Calculated properties

r2SCAN+rVV10 predicts that amorphous Sb46Te54 (remark: a learned potential made the glass; this method failed its lab check; its conductivities tend to be low) has a vibrational thermal conductivity at 600 K in the Allen–Feldman model of 0.162 W/mK. r2SCAN+rVV10 predicts that ZnO–In₂O₃ glass (78 mol% ZnO, 22 mol% In₂O₃) (remark: a learned potential made the glass; this method failed its lab check; its conductivities tend to be low) has a vibrational thermal conductivity at 600 K in the Allen–Feldman model of 0.853 W/mK. r2SCAN+rVV10 predicts that Ge₃₂As₁₂Te₂₈Se₂₈ glass (at.%) (remark: a learned potential made the glass; this method failed its lab check; its conductivities tend to be low) has a vibrational thermal conductivity at 600 K in the Allen–Feldman model of 0.144 W/mK. r2SCAN+rVV10 gives amorphous In51Ge29W20 oxide (remark: a learned potential made the glass; this method failed its lab check; its conductivities tend to be low) a vibrational thermal conductivity at 600 K in the Allen–Feldman model of 0.722 W/mK. r2SCAN+rVV10 predicts that B₆₈N₃₂ glass (at.%, ρ = 3.021 g/cm³) (remark: a learned potential made the glass; this method failed its lab check; its conductivities tend to be low) has a vibrational thermal conductivity at 100 K in the Allen–Feldman model of 0.489 W/mK, a vibrational thermal conductivity at 150 K in the Allen–Feldman model of 0.957 W/mK, a vibrational thermal conductivity at 200 K in the Allen–Feldman model of 1.43 W/mK, a vibrational thermal conductivity at 250 K in the Allen–Feldman model of 1.84 W/mK, a vibrational thermal conductivity at 400 K in the Allen–Feldman model of 2.68 W/mK and a vibrational thermal conductivity at 500 K in the Allen–Feldman model of 3.00 W/mK. r2SCAN+rVV10 predicts that Ge₃₉Te₃₂Se₂₉ glass (at.%) (remark: a learned potential made the glass; this method failed its lab check; its conductivities tend to be low) has a vibrational thermal conductivity at 600 K in the Allen–Feldman model of 0.146 W/mK. r2SCAN+rVV10 predicts that As₃₆Se₆₄ glass (at.%) (remark: a learned potential made the glass; this method failed its lab check; its conductivities tend to be low) has a vibrational thermal conductivity at 600 K in the Allen–Feldman model of 0.152 W/mK. r2SCAN+rVV10 gives (HfO₂)₀.₆₈₄(Y₂O₃)₀.₃₁₆ glass (remark: a learned potential made the glass; this method failed its lab check; its conductivities tend to be low) a vibrational thermal conductivity at 100 K in the Allen–Feldman model of 0.442 W/mK, a vibrational thermal conductivity at 150 K in the Allen–Feldman model of 0.610 W/mK, a vibrational thermal conductivity at 200 K in the Allen–Feldman model of 0.729 W/mK, a vibrational thermal conductivity at 250 K in the Allen–Feldman model of 0.812 W/mK, a vibrational thermal conductivity at 400 K in the Allen–Feldman model of 0.939 W/mK and a vibrational thermal conductivity at 500 K in the Allen–Feldman model of 0.976 W/mK. r2SCAN+rVV10 predicts that Hf₀.₉Lu₀.₁O₀.₇₈N₀.₇₈ glass (remark: a learned potential made the glass; this method failed its lab check; its conductivities tend to be low) has a vibrational thermal conductivity at 100 K in the Allen–Feldman model of 0.429 W/mK, a vibrational thermal conductivity at 150 K in the Allen–Feldman model of 0.573 W/mK, a vibrational thermal conductivity at 200 K in the Allen–Feldman model of 0.685 W/mK, a vibrational thermal conductivity at 250 K in the Allen–Feldman model of 0.768 W/mK, a vibrational thermal conductivity at 400 K in the Allen–Feldman model of 0.904 W/mK and a vibrational thermal conductivity at 500 K in the Allen–Feldman model of 0.947 W/mK. r2SCAN+rVV10 gives amorphous Si58Ca16Ti15Al11 oxide (remark: a learned potential made the glass; this method failed its lab check; its conductivities tend to be low) a vibrational thermal conductivity at 100 K in the Allen–Feldman model of 0.445 W/mK, a vibrational thermal conductivity at 150 K in the Allen–Feldman model of 0.617 W/mK, a vibrational thermal conductivity at 200 K in the Allen–Feldman model of 0.734 W/mK, a vibrational thermal conductivity at 250 K in the Allen–Feldman model of 0.817 W/mK, a vibrational thermal conductivity at 400 K in the Allen–Feldman model of 0.962 W/mK and a vibrational thermal conductivity at 500 K in the Allen–Feldman model of 1.01 W/mK. r2SCAN+rVV10 predicts that (SiO₂)₀.₅₁(MgO)₀.₄₉ glass (remark: a learned potential made the glass; this method failed its lab check; its conductivities tend to be low) has a vibrational thermal conductivity at 600 K in the Allen–Feldman model of 1.27 W/mK. r2SCAN+rVV10 gives 5Li₂O·95GeO₂ glass (remark: a learned potential made the glass; the cells have voids; this method failed its lab check; its conductivities tend to be low) a vibrational thermal conductivity at 600 K in the Allen–Feldman model of 0.645 W/mK. r2SCAN+rVV10 gives B₅₃N₂₆Si₂₁ glass (ρ = 2.115 g/cm³) (remark: a learned potential made the glass; this method failed its lab check; its conductivities tend to be low) a vibrational thermal conductivity at 600 K in the Allen–Feldman model of 1.18 W/mK. r2SCAN+rVV10 predicts that (Ta₂O₅)₀.₅₇(Al₂O₃)₀.₄₃ glass (remark: a learned potential made the glass; this method failed its lab check; its conductivities tend to be low) has a vibrational thermal conductivity at 600 K in the Allen–Feldman model of 0.907 W/mK. r2SCAN+rVV10 gives amorphous Hf39Al21La20Ti20 oxide (remark: a learned potential made the glass; this method failed its lab check; its conductivities tend to be low) a vibrational thermal conductivity at 600 K in the Allen–Feldman model of 0.980 W/mK. r2SCAN+rVV10 gives (ZnO)₀.₆₅₄(Ga₂O₃)₀.₁₅₁(Al₂O₃)₀.₁₀₇(ZrO₂)₀.₀₈₈ glass (remark: a learned potential made the glass; this method failed its lab check; its conductivities tend to be low) a vibrational thermal conductivity at 100 K in the Allen–Feldman model of 0.455 W/mK, a vibrational thermal conductivity at 150 K in the Allen–Feldman model of 0.598 W/mK, a vibrational thermal conductivity at 200 K in the Allen–Feldman model of 0.694 W/mK, a vibrational thermal conductivity at 250 K in the Allen–Feldman model of 0.761 W/mK, a vibrational thermal conductivity at 400 K in the Allen–Feldman model of 0.867 W/mK and a vibrational thermal conductivity at 500 K in the Allen–Feldman model of 0.899 W/mK. r2SCAN+rVV10 gives Ga₈Ge₁₁Se₈₁ glass (at.%) (remark: a learned potential made the glass; this method failed its lab check; its conductivities tend to be low) a vibrational thermal conductivity at 100 K in the Allen–Feldman model of 0.125 W/mK, a vibrational thermal conductivity at 150 K in the Allen–Feldman model of 0.132 W/mK, a vibrational thermal conductivity at 200 K in the Allen–Feldman model of 0.135 W/mK, a vibrational thermal conductivity at 250 K in the Allen–Feldman model of 0.136 W/mK, a vibrational thermal conductivity at 400 K in the Allen–Feldman model of 0.138 W/mK and a vibrational thermal conductivity at 500 K in the Allen–Feldman model of 0.139 W/mK. r2SCAN+rVV10 predicts that HfO₀.₈₃₉N₀.₇₇₄ glass (remark: a learned potential made the glass; this method failed its lab check; its conductivities tend to be low) has a vibrational thermal conductivity at 100 K in the Allen–Feldman model of 0.427 W/mK, a vibrational thermal conductivity at 150 K in the Allen–Feldman model of 0.577 W/mK, a vibrational thermal conductivity at 200 K in the Allen–Feldman model of 0.694 W/mK, a vibrational thermal conductivity at 250 K in the Allen–Feldman model of 0.781 W/mK, a vibrational thermal conductivity at 400 K in the Allen–Feldman model of 0.924 W/mK and a vibrational thermal conductivity at 500 K in the Allen–Feldman model of 0.969 W/mK. r2SCAN+rVV10 predicts that (In₂O₃)₀.₄₃₉(MgO)₀.₂₈₈(ZnO)₀.₂₇₃ glass (remark: a learned potential made the glass; this method failed its lab check; its conductivities tend to be low) has a vibrational thermal conductivity at 600 K in the Allen–Feldman model of 0.864 W/mK. r2SCAN+rVV10 predicts that Ge₄₄Sb₁₄Te₁₃Se₂₉ glass (at.%) (remark: a learned potential made the glass; this method failed its lab check; its conductivities tend to be low) has a vibrational thermal conductivity at 600 K in the Allen–Feldman model of 0.183 W/mK. r2SCAN+rVV10 predicts that Ag₁₁Ge₂₀Se₄₇S₂₂ glass (at.%) (remark: a learned potential made the glass; this method failed its lab check; its conductivities tend to be low) has a vibrational thermal conductivity at 100 K in the Allen–Feldman model of 0.144 W/mK, a vibrational thermal conductivity at 150 K in the Allen–Feldman model of 0.153 W/mK, a vibrational thermal conductivity at 200 K in the Allen–Feldman model of 0.157 W/mK, a vibrational thermal conductivity at 250 K in the Allen–Feldman model of 0.159 W/mK, a vibrational thermal conductivity at 400 K in the Allen–Feldman model of 0.161 W/mK and a vibrational thermal conductivity at 500 K in the Allen–Feldman model of 0.162 W/mK. r2SCAN+rVV10 predicts that (Nb₂O₅)₀.₄₀₂(TiO₂)₀.₄₂₅(La₂O₃)₀.₁₇₃ glass (remark: a learned potential made the glass; this method failed its lab check; its conductivities tend to be low) has a vibrational thermal conductivity at 600 K in the Allen–Feldman model of 0.951 W/mK. r2SCAN+rVV10 predicts that Al₀.₈₈Si₀.₁₂O₀.₆₂₄N₀.₆₂₄ glass (remark: a learned potential made the glass; this method failed its lab check; its conductivities tend to be low) has a vibrational thermal conductivity at 600 K in the Allen–Feldman model of 1.86 W/mK. r2SCAN+rVV10 predicts that (Al₂O₃)₀.₄₂₁(Y₂O₃)₀.₂₃₁(SiO₂)₀.₃₄₇ glass (remark: a learned potential made the glass; this method failed its lab check; its conductivities tend to be low) has a vibrational thermal conductivity at 600 K in the Allen–Feldman model of 1.14 W/mK. r2SCAN+rVV10 gives amorphous Zr47Al29Ta24 oxide (remark: a learned potential made the glass; this method failed its lab check; its conductivities tend to be low) a vibrational thermal conductivity at 600 K in the Allen–Feldman model of 1.11 W/mK. r2SCAN+rVV10 gives HfSiAlOx glass (Hf:Si:Al = 53:24:23) (remark: a learned potential made the glass; this method failed its lab check; its conductivities tend to be low) a vibrational thermal conductivity at 600 K in the Allen–Feldman model of 0.885 W/mK. r2SCAN+rVV10 gives (Ta₂O₅)₀.₄₇₂(Bi₂O₃)₀.₁₅₄(TiO₂)₀.₂₆(BaO)₀.₁₁₄ glass (remark: a learned potential made the glass; this method failed its lab check; its conductivities tend to be low) a vibrational thermal conductivity at 600 K in the Allen–Feldman model of 0.764 W/mK. r2SCAN+rVV10 predicts that O₅₇.₁₄Al₂₈.₅₇Mg₁₄.₂₉ glass (remark: a learned potential made the glass; this method failed its lab check; its conductivities tend to be low) has a vibrational thermal conductivity at 100 K in the Allen–Feldman model of 0.601 W/mK, a vibrational thermal conductivity at 150 K in the Allen–Feldman model of 0.938 W/mK, a vibrational thermal conductivity at 200 K in the Allen–Feldman model of 1.19 W/mK, a vibrational thermal conductivity at 250 K in the Allen–Feldman model of 1.37 W/mK, a vibrational thermal conductivity at 400 K in the Allen–Feldman model of 1.66 W/mK and a vibrational thermal conductivity at 500 K in the Allen–Feldman model of 1.75 W/mK. r2SCAN+rVV10 predicts that (SiO₂)₀.₇₅₈(Li₂O)₀.₁₅₅(B₂O₃)₀.₀₈₇ glass (remark: a learned potential made the glass; this method failed its lab check; its conductivities tend to be low) has a vibrational thermal conductivity at 100 K in the Allen–Feldman model of 0.441 W/mK, a vibrational thermal conductivity at 150 K in the Allen–Feldman model of 0.620 W/mK, a vibrational thermal conductivity at 200 K in the Allen–Feldman model of 0.748 W/mK, a vibrational thermal conductivity at 250 K in the Allen–Feldman model of 0.841 W/mK, a vibrational thermal conductivity at 400 K in the Allen–Feldman model of 1.01 W/mK and a vibrational thermal conductivity at 500 K in the Allen–Feldman model of 1.07 W/mK. r2SCAN+rVV10 predicts that amorphous Sn70Mg30 oxide (remark: a learned potential made the glass; this method failed its lab check; its conductivities tend to be low) has a vibrational thermal conductivity at 100 K in the Allen–Feldman model of 0.438 W/mK, a vibrational thermal conductivity at 150 K in the Allen–Feldman model of 0.603 W/mK, a vibrational thermal conductivity at 200 K in the Allen–Feldman model of 0.719 W/mK, a vibrational thermal conductivity at 250 K in the Allen–Feldman model of 0.800 W/mK, a vibrational thermal conductivity at 400 K in the Allen–Feldman model of 0.926 W/mK and a vibrational thermal conductivity at 500 K in the Allen–Feldman model of 0.964 W/mK. r2SCAN+rVV10 predicts that amorphous B61H23N16 at 2.078 g/cm³ (remark: a learned potential made the glass; this method failed its lab check; its conductivities tend to be low) has a vibrational thermal conductivity at 100 K in the Allen–Feldman model of 0.381 W/mK, a vibrational thermal conductivity at 150 K in the Allen–Feldman model of 0.629 W/mK, a vibrational thermal conductivity at 200 K in the Allen–Feldman model of 0.854 W/mK, a vibrational thermal conductivity at 250 K in the Allen–Feldman model of 1.04 W/mK, a vibrational thermal conductivity at 400 K in the Allen–Feldman model of 1.42 W/mK and a vibrational thermal conductivity at 500 K in the Allen–Feldman model of 1.56 W/mK. r2SCAN+rVV10 gives (Al₂O₃)₀.₂₈₈(Nb₂O₅)₀.₂₂₇(MgO)₀.₂₇₃(HfO₂)₀.₂₁₂ glass (remark: a learned potential made the glass; this method failed its lab check; its conductivities tend to be low) a vibrational thermal conductivity at 100 K in the Allen–Feldman model of 0.416 W/mK, a vibrational thermal conductivity at 150 K in the Allen–Feldman model of 0.603 W/mK, a vibrational thermal conductivity at 200 K in the Allen–Feldman model of 0.742 W/mK, a vibrational thermal conductivity at 250 K in the Allen–Feldman model of 0.845 W/mK, a vibrational thermal conductivity at 400 K in the Allen–Feldman model of 1.02 W/mK and a vibrational thermal conductivity at 500 K in the Allen–Feldman model of 1.07 W/mK.